DFT results

Formula & Symmetry & Case & Theory & Remark & Result \\
\hline
one Pb adatom on Si(111):H (one H on each surface Si) & - & - & r2SCAN+rVV10 & - & closest H separation at the diffusion saddle point (lowest-barrier hop) 2.43 Å; perpendicular height at the transition state for the most favourable hop, referenced to the clean surface's highest atom 0.93 Å; Bader charge at the saddle point of the lowest-barrier hop 0.26 e; magnitude of the adatom's Hirshfeld spin moment at the transition state of the lowest-barrier hop 1.22 Bohr magnetons \\
cubic diamond (carbon) & - & substitutional sodium impurity, μ_tot(q = 0) = 3 μB, μ_tot(q = -1) = 2 μB & r2SCAN & the spin is unsure & offset ΔQ of the potential energy curve minima for charge states 0 and -1 0.83 amu^½ Å; ΔR_max between charge states 0 and -1 0.15 Å \\
amorphous HfO2 on amorphous InGaZnO4 & - & added Hf atom (bonded to 6 O at 1.95 to 2.24 Å; 2.9 Å into the amorphous InGaZnO4 from the interface) at Hf on Ga's site with added H (charge +2; 2.3 Å into the amorphous InGaZnO4 from the interface) in a stack & PBEsol ΔSCF on HSE06 geometries & atoms' shifts narrowly missed their lab check; one small model of the interface; includes a wider rearrangement of the stack; the band offset between the layers probably has the wrong sign & Hf 4f binding-energy shift from gaseous HfF4, with the solid referenced to the VBM of amorphous InGaZnO4 and the gas to the vacuum level -10.28 eV \\
monoclinic zirconium dioxide & P21/c & silver-for-zirconium substitution, charge +2, spin 1/2, about C1 symmetry, nucleus: O with 3 Zr at 2.17 to 2.24 Å, with the most spin & HSE06 & a lower, rearranged state exists & ¹⁷O HFC principal value A_ii (lowest in magnitude) 73.0 MHz; intermediate-magnitude principal value of the ¹⁷O hyperfine tensor 73.7 MHz; ¹⁷O A-tensor eigenvalue of largest magnitude -292 MHz; core-polarization contribution to the ¹⁷O isotropic hyperfine coupling constant 105 MHz \\
aqueous-phase oxidation of Si(GeH3)(OH)2-GeH3 (a model cluster for SiGe) with H2SO5 at the Si-Ge bond & - & 3 additional explicit water molecules, 1 M preassociated etchant, stepwise oxidation & PBE0-D3(BJ)/SMD//B3LYP-D4 & this method missed its lab check; the change with temperature is unreliable; ωB97M-V's barriers for Ge and SiGe are far above those from measured etch rates & common logarithm of the transition-state theory (TST) rate per bond per second with 1 molar pre-associated etchant at 80 °C 1.2; common logarithm of the transition-state theory (TST) rate per bond per second with 1 molar pre-associated etchant at 130 °C 1.5 \\
V_O + H near the HfO2/Si(001) interface & - & 6.5 Å from the upper (001) face of Si, interface 1, into amorphous HfO2 & r2SCAN & one site in one model; shallow levels aren't counted & thermodynamically stable charge state across the entire band gap of Si 1 e \\
missing O atom with N added, near the boundary of amorphous Al2O3 on amorphous InGaZn4O7 & - & at a depth of 2.2 Å in amorphous InGaZn4O7 from interface 1 & r2SCAN & one site in one model; a lower structure may be missing; the defect moves or rebonds away from this site; includes a wider rearrangement of the stack; not checked against measurements & binding energy E_b referenced to an isolated N atom, positive for a bound state, for the Fermi level at the valence band maximum of amorphous InGaZn4O7 4.19 eV \\
wurtzite zinc(II) oxide & P63mc & indium–nitrogen complex (In_Zn–N_O), charge +1, spin 1/2, about C1 symmetry, nucleus: O with 4 Zn at 1.97 to 1.99 Å, 3.12 Å from the atom with the most spin & HSE06 & - & ¹⁷O HFC principal value A_ii (lowest in magnitude) -3.28 MHz; intermediate-magnitude principal value of the ¹⁷O hyperfine tensor -3.32 MHz; ¹⁷O A-tensor eigenvalue of largest magnitude -25.9 MHz; core-polarization contribution to the ¹⁷O isotropic hyperfine coupling constant 6.36 MHz \\
zinc-blende gallium(III) arsenide & F-43m & nitrogen–hydrogen complex (N_As–H_i), total spin moment of 1 μB in the 0 charge state and 0 μB in the -1 charge state, with a metastable structure in the -1 charge state & DD-r2SCAN & one charge would lose its carrier to a band & acceptor ionization energy (-1/0) 1.35 eV; (-1/0) defect level below the bottom of the conduction band 0.00 eV \\
amorphous InGaZnO4 of low density (5.53 g/cm³) & - & O atom (bonded to 2 Ga and 1 Zn; 2.40 Å from the defect) at an O vacancy with one H 2.7 Å away (charge -1; as H on metal; the missing O was bonded to 1 Ga and 2 Zn; the metals nearest to the vacant site are Ga at 1.4 Å, Zn at 1.8 Å, Ga at 2.9 Å, Zn at 3.4 Å and Ga at 3.7 Å) & LAK on r2SCAN geometries & such values missed their lab check; a learned potential made the glass; metals trap two of the electrons, and in HSE06 such forms are almost never as stable as charge +1 & ¹⁷O QCC (C_Q) 3.80 MHz \\
F-decorated (10-13)[1-210] symmetric tilt grain boundary in hcp Ru & - & substituted for Ru, areal solute concentration 2.25 atoms/nm² & r2SCAN & - & minimum F-Ru distance 2.06 Å; net atomic charge of the F solute from Bader analysis -0.70 e; normal expansion relative to the clean grain boundary -0.03 Å \\
otherwise H-covered Ge(110) & - & gain peak (mostly the Ge-H stretch of GeH bonded to three Ge) in the infrared difference spectrum (after less before, reacting groups only, field normal to the surface, 20 cm-1 line width) of the step B2H6(g) → BH3* + BH3(g) (at two bonded surface atoms (bare Ge and bare Ge)), 1.4 nm² cell & r2SCAN+rVV10 & the product may have lower forms & band position (harmonic approximation) 2070 cm-1 \\
reaction Ti(CH3)2Cp2* → Ti(cyclo[CCHCHCHCH])(CH3)2(Cp)* + H* on Si-terminated C54-TiSi2(111) precovered with 8.8 Si per nm² & - & 1.82 nm² of surface per periodic cell & rev-vdW-DF2 & this method missed its lab check on clean surfaces' barriers; the search may have missed a lower arrangement of the layer; the clean surface was searched harder than the layer & coverage-induced shift of the transition-state energy from its clean-surface value, both relative to the gas phase -0.14 eV \\
CCCH2O_ads on iridium (100) & - & - & rev-vdW-DF2 & - & d_min(C–Ir), adsorbate C to surface Ir 2.06 Å; d_min(O–Ir), adsorbate O to surface Ir 2.15 Å; longest C–C bond in the adsorbed species 1.51 Å; C-H bond length of the adsorbed species 1.10 Å; C-O bond length of the adsorbed species 1.46 Å \\
hydroxylated monoclinic-phase HfO2 (-111), OH site density 2.3 per nm² terminal plus 2.3 per nm² bridging & - & reaction (O)2Hf(NEtMe)2* + H2O → (O)2Hf(NEtMe)(OH)* + HNEtMe (co-reactant's ligand exchange; following O-H* + Hf(NEtMe)4 → O-Hf(NEtMe)3* + HNEtMe and then O-H* + O-Hf(NEtMe)3* → (O)2Hf(NEtMe)2* + HNEtMe; the grafted Hf is bonded to three O of the surface), cell cross-section 1.31 nm² parallel to the surface & ωB97M-V//r2SCAN+rVV10 & r2SCAN+rVV10 missed its lab check on barriers; the path ends above the lowest product, and the step's own rise may be far lower & max(E_j − E_i) over all states i and later states j of the reaction path, including the desorbed state 1.54 eV \\
uncoated ZrN(100) substrate & - & ordered monolayer of the carboxylic acid C9H18O2 (R-COOH → RCOO* + ½ H2, R = octyl), Γ = 4.77 molecules nm⁻², 1/cell & rev-vdW-DF2 & not checked against measurements & reaction energy per molecule relative to the uncoated surface and gas-phase molecules (negative = favorable) -3.50 eV; ΔE_rxn per unit area (vs uncoated surface + gas, negative if exothermic) -16.7 eV/nm²; bare-surface work function Φ_0 2.73 eV \\
beta-gallium(III) oxide & C2/m & vanadium-for-gallium substitution, charge +1, spin 1/2, on the Ga site with 6 O at a mean 2.00 Å, about Cs symmetry, nucleus: O with 2 Ga at 1.87 to 2.01 Å and 1 V at 1.88 Å, 1.88 Å from the atom with the most spin, mean of 2 alike & r2SCAN on HSE06 geometries & in a test radical the isotropic part was over 25% off the all-electron value & ¹⁷O hyperfine coupling (A_xx + A_yy + A_zz)/3 3.03 MHz; uniaxial hyperfine constant b of the oxygen-17 nucleus (A∥ = a + 2b) -5.01 MHz \\
single Zn adatom at a close-packed step of Ag(100) & - & - & transition-state theory on PBEsol with r2SCAN+rVV10's prefactor & the same calculation in r2SCAN+rVV10 missed its lab check on barriers & rate constant k(25 °C) per path for hops along the step's lower edge 3.9e+06 s⁻¹; rate constant k(100 °C) per path for hops along the step's lower edge 6.3e+07 s⁻¹; rate constant k(250 °C) per path for hops along the step's lower edge 1.5e+09 s⁻¹; rate constant k(400 °C) per path for hops along the step's lower edge 8.4e+09 s⁻¹ \\
amorphous SiO2 with 4.1 F atoms/nm² & - & N atom (bonded to 2 H and C, and to Si of the surface; donating an H bond to O) of intact adsorbed (3-aminopropyl)triethoxysilane, coverage = 0.69/nm2 & HSE06 ΔSCF on r2SCAN+rVV10 geometries & not checked against measurements; one small patch, and a learned potential made the glass; the surface is metastable, as it has a lower form & core-level N 1s binding-energy shift (relative to N bonded to 2 H and C in gaseous APTES) 1.76 eV \\
amorphous SiBCN with 8% H (modelled as Si28B24N54C8H10) & - & reaction B-C + HBr → B-Br + H-C of one molecule with one B-C bond, lowest found in a search over such bonds & r2SCAN+rVV10 & barely checked against measurements; the glass is a bond-switching model; this glass's gap and easiest reactions may be those of defects; probably about 0.2 eV too low, to judge by coupled cluster on molecules; the molecule may have easier ways to react & transition-state energy relative to the gas-phase molecule and pristine glass 1.38 eV \\
OH-terminated anatase TiO2(001) (4.7 terminal OH nm⁻²) & - & surface Ti atom (bonded to 5 O, and to F of the adsorbate; 1.7 Å below the adsorbate-free surface's top heavy atom; Ti-O 1.75 to 2.14 Å, Ti-adsorbate F 2.03 Å) beside intact adsorbed MoF6, coverage = 0.78/nm2 & HSE06 ΔSCF on r2SCAN+rVV10 geometries & its lab check passed, but had no case like this; the real surface's full reconstruction is left out; its calibration, in a metal, may not carry over; at best metastable, as a reacted form is lower; less sure for a transition metal in a compound & Ti 2p3/2 binding energy (referenced to the vacuum level of the adsorbate-free surface, calibrated to one measured line) 463.85 eV \\
Cl_O in amorphous In-Zn oxide (In:Zn = 2:1) & - & O site with original O–In bond lengths of 2.05, 2.10, 2.20 and 2.34 Å, E_F at the CBM, referenced to ½Cl2 and ½O2 & HSE06 & a learned potential made the glass; not checked against measurements; one site in one model & charged-state formation energy (q = +1) 0.89 eV \\
a free-standing (0001) film of 6 cation layers cut from hexagonal (P-3m1) La2O3 & - & indexed on a 3.9 × 3.9 × 6.1 Å cell, 2×2 cell, bare, doped with 1 Al for La per 53 Å² cell, dopants in the middle layers & r2SCAN+rVV10 & not checked against measurements & mean Δ bond vector, doped vs undoped, cation layer 1 from the surface, symmetrized over both faces 0.12 Å; mean Δ bond vector, doped vs undoped, cation layer 2 from the surface, symmetrized over both faces 0.15 Å; mean Δ bond vector, doped vs undoped, cation layer 3 from the surface, symmetrized over both faces 0.33 Å \\
Rh(OH)2Cl + H2O → Rh(OH)3 + HCl TS (protolysis, gas phase) & - & singlet reaction channel & ωB97X-D3(BJ) & - & Rh-Cl distance (breaking bond) 2.51 Å; Rh–Cl Mayer BO (bond being broken) 0.48; H-O distance (breaking bond) 1.44 Å; H–O Mayer BO (bond being broken) 0.21; bond-forming Rh···O distance 1.92 Å; Mayer bond index for the forming Rh-O bond 0.77 \\
reaction in which H2O2 keeps its own O–O bond while splitting the Ga–O bond of Ga(OH)2(H2O)–OSi(OH)3 (a cluster model of gallium silicate) in water & - & 3 additional explicit H₂O, etchant at 1 mol L⁻¹, path starting with binding of the new group at the metal center & ωB97M-V/SMD//B3LYP-D4 & this method missed its lab check; includes the metal's uptake of water; the metal may hold too few waters; forms with a further bridge, which can be much lower, were left out & E_el(reactant complex) − E_el(separated reactants) -86.9 kJ mol⁻¹; TS1 electronic energy relative to the free reactants (Ga-O bond forms) -62.8 kJ mol⁻¹; electronic energy of intermediate I1 (bond retained, non-aqua ligand newly attached to the metal) measured from the separated-reactant limit -64.8 kJ mol⁻¹; relative electronic energy of TS2 (2 H transfers, separated reactants as zero) -40.7 kJ mol⁻¹; second-intermediate electronic energy (bond not yet cleaved, incoming non-water group coordinated to the metal, zero at infinitely separated reactants) -67.7 kJ mol⁻¹; third transition-state electronic energy for 2 hydrogen transfers, referenced to infinitely separated reactants -36.7 kJ mol⁻¹ \\
dissociation of adsorbed HCOOH to adsorbed HCO and OH on the Mo(110) surface with CO preadsorbed at a coverage of 7.1 nm⁻² & - & 1.12 nm² of surface per periodic cell & rev-vdW-DF2 & this method missed its lab check on clean surfaces' barriers; the layer rearranges into a higher form than its reference, and a lower one may exist & E_a,rev (from separately adsorbed products) 1.73 eV \\
2H-aluminum nitride & - & boron–yttrium complex (B_Al–Y_Al), charge -1, spin 1/2, about Cs symmetry, nucleus: N with 4 Al at 1.85 to 1.89 Å, 2.98 Å from the atom with the most spin & HSE06 & - & ¹⁴N A-tensor eigenvalue of smallest magnitude 18.2 MHz; ¹⁴N principal hyperfine coupling constant (middle by magnitude) 18.3 MHz; largest-magnitude principal value of the ¹⁴N hyperfine tensor 23.8 MHz; part of the ¹⁴N hyperfine constant a_iso due to core-electron spin polarization -1.36 MHz \\
near-interface V_O in a HfO2/SiO2/Si(110) heterostructure & - & 0.5 Å into the amorphous SiO2 from interface 1, the upper (110) face of Si against SiO2, total charge 0, reaction: Si-Si + HF → Si-F + H-Si & r2SCAN & one path at one site in one model; only H's modes are counted; not checked against measurements & ZPE correction to the forward barrier (H) -0.099 eV; ZPE correction to the forward barrier (D) -0.070 eV; ΔE_ZPE,rev (H) -0.073 eV; ΔE_ZPE,rev (D) -0.051 eV; ΔZPE of reaction for H -0.026 eV; zero-point vibrational energy (ZPVE) correction to the energy of reaction, deuterium case -0.019 eV \\
N on O's site with added H near the interface of amorphous Al2O3 on amorphous InGaZnO4 & - & 6.5 Å into the amorphous InGaZnO4 from interface 1 & r2SCAN & one site in one model; a metastable level in HSE06; the glass itself may hold the carrier; the passivant doesn't stay bonded at the defect; the same calculation in HSE06 missed its lab check & trap energy E_T − E_V for the +1/0 transition, with respect to the a-InGaZnO4 valence band 0.25 eV \\
amorphous indium gallium zinc oxide with an atomic ratio of In:Ga:Zn = 1:4:1 & - & O atom (neighbours Ga at 1.83 Å (which has 4 O), Ga at 1.86 Å (3 O), Ga at 1.89 Å (4 O); 4.01 Å from the defect) at an O vacancy holding one H (charge 0; as H on metal; the missing O was bonded to 1 In, 1 Ga and 1 Zn; nearest metals Zn at 2.3 Å, Ga at 2.4 Å, In at 2.6 Å, Ga at 2.9 Å and Zn at 3.1 Å) & LAK on r2SCAN geometries & a learned potential made the glass; this form is never the stable one in HSE06 & atomic s spin population ρ_s in the PAW sphere 0.007 electrons; atomic p spin population (PAW sphere) 0.066 electrons \\
amorphous indium gallium zinc oxide with an atomic ratio of In:Ga:Zn = 1:1:4 & - & O atom (bonded to 1 In, 1 Ga and 1 Zn; 1.70 Å from the defect) at interstitial H (charge -1; as a hydroxyl; nearest metals Zn at 2.4 Å, Ga at 2.6 Å, Zn at 2.6 Å, Ga at 2.7 Å and Zn at 2.8 Å) & HSE06 on r2SCAN geometries & such values missed their lab check; a learned potential made the glass; the structure isn't a minimum in HSE06; it may ionize in a larger cell; metals trap two of the electrons, and in HSE06 such forms are almost never as stable as charge +1; includes a lasting rearrangement of the glass & ¹⁷O QCC (C_Q) 3.52 MHz \\
polar orthorhombic (Pca21) ZrO2 with Zn on 6.25% of the cation sites and Mo on 6.25% of the cation sites & - & stress-free, one quasi-random Zr28Zn2Mo2O64 cell, uniform polarization reversal through the tetragonal structure & HSE06 on r2SCAN+rVV10 geometries & the tetragonal structure is distorted & theoretical electronic band gap (at the transition state) 3.4 eV \\